Simulation summary

gadolinium-doped ZrO2 in the polar Pca2_1 phase, Gd on 6.25% of cation sites with compensating V_O on 1.56% of O sites, stress-free, one quasi-random Zr30Gd2O63 cell, single domain, axis 1 the long one and 3 along the polarization as counted from fluorite
functional: DFT-HSE06
remark: not checked against measurements
e33 piezoelectric coefficient: -0.86 C/m2
e31 piezoelectric coefficient: -1.10 C/m2
e32 piezoelectric coefficient: -1.47 C/m2
e15 piezoelectric coefficient: -0.10 C/m2
e24 piezoelectric coefficient: 0.76 C/m2

polar o-ZrO2 co-doped on the cation sublattice with Y (12.5%) and Ta (12.5%), stress-free, one quasi-random Zr24Y4Ta4O64 cell, single domain, axis 1 the long one and 3 along the polarization as counted from fluorite
functional: r²SCAN+rVV10
remark: not checked against measurements
e33 piezoelectric coefficient: -1.89 C/m2
e31 piezoelectric coefficient: -2.01 C/m2
e32 piezoelectric coefficient: -1.92 C/m2
e15 piezoelectric coefficient: -0.29 C/m2
e24 piezoelectric coefficient: 0.76 C/m2

lanthanum-doped HfO2 in the polar Pca2_1 phase, La on 6.25% of cation sites with compensating V_O on 1.56% of O sites, stress-free, one quasi-random Hf30La2O63 cell, single domain, axis 1 the long one and 3 along the polarization as counted from fluorite
functional: DFT-PBEsol
remark: not checked against measurements
e33 piezoelectric coefficient: -1.40 C/m2
e31 piezoelectric coefficient: -1.57 C/m2
e32 piezoelectric coefficient: -1.46 C/m2
e15 piezoelectric coefficient: -0.28 C/m2
e24 piezoelectric coefficient: 0.61 C/m2

lanthanum-doped wurtzite AlN, 8.33% of cation sites, column-ordered along the c direction, stress-free, Al44La4N48 cell, single domain
functional: DFT-PBEsol
remark: not checked against measurements
e33 piezoelectric coefficient: 1.14 C/m2
e31 piezoelectric coefficient: -0.55 C/m2
e15 piezoelectric coefficient: -0.51 C/m2
piezoelectric modulus e31,f of a laterally clamped film: -0.86 C/m2

Ti-alloyed polar Pca2₁ ZrO2 with Ti on 12.5% of cation sites, (001) film at 0% biaxial strain, one quasi-random Zr28Ti4O64 cell, single domain, axis 1 the long one and 3 along the polarization as counted from fluorite
functional: DFT-r2SCAN
remark: not checked against measurements
e33 piezoelectric coefficient: -2.30 C/m2
e31 piezoelectric coefficient: -4.07 C/m2
e32 piezoelectric coefficient: -2.93 C/m2
e15 piezoelectric coefficient: -0.54 C/m2
e24 piezoelectric coefficient: 0.74 C/m2

cation-deficient wurtzite AlN with 2.08% of cation sites vacant to compensate Hf on 6.25% of cation sites, (0001) film at -3% biaxial strain, one quasi-random Al44Hf3N48 cell, single domain
functional: DFT-r2SCAN
remark: not checked against measurements
e33 piezoelectric coefficient: 1.05 C/m2
e31 piezoelectric coefficient: -0.71 C/m2
e15 piezoelectric coefficient: -0.54 C/m2
piezoelectric modulus e31,f of a laterally clamped film: -1.00 C/m2

strontium-doped Hf0.5Zr0.5O2 in the polar Pca2_1 phase, Sr on 3.12% of cation sites with compensating V_O on 1.56% of O sites, (111) film at +3% biaxial strain, one quasi-random Zr16Hf15SrO63 cell, single domain, axis 1 the long one and 3 along the polarization as counted from fluorite
functional: DFT-PBEsol
remark: not checked against measurements; functionals disagree widely
e33 piezoelectric coefficient: -1.48 C/m2

boron-doped HfO2 in the polar Pca2_1 phase, B on 6.25% of cation sites with compensating V_O on 1.56% of O sites, stress-free, one quasi-random Hf30B2O63 cell, single domain, axis 1 the long one and 3 along the polarization as counted from fluorite
functional: DFT-r2SCAN
remark: not checked against measurements
e33 piezoelectric coefficient: -1.22 C/m2
e31 piezoelectric coefficient: -1.63 C/m2
e32 piezoelectric coefficient: -1.40 C/m2
e15 piezoelectric coefficient: -0.12 C/m2
e24 piezoelectric coefficient: 0.50 C/m2